hexagonal BaOs2O6 in #193 was studied in DFT-r2SCAN, where its net spin moment equals 0.00 μ_B/atom.

Within DFT-r2SCAN, AgTcCl6 in P-1 is found to have a net spin moment of 0.25 μ_B/atom.

tetragonal CsMnFeAs2 in #131 was studied in DFT-r2SCAN, where its net spin moment equals 0.00 μ_B/atom.

cubic LuPt2Zn in #225 was studied in DFT-r2SCAN, where its net spin moment equals 0.00 μ_B/atom.